{"formula": "3C-SiC", "sg": "F-43m", "case": "Fe on Si's site, 3C polytype, charge -1, spin 5/2, about Td symmetry", "xc": "PBEsol on HSE06 geometries", "total carbon spin population [electrons]": 1.08, "total iron spin population [electrons]": 3.40, "total silicon spin population [electrons]": 0.52}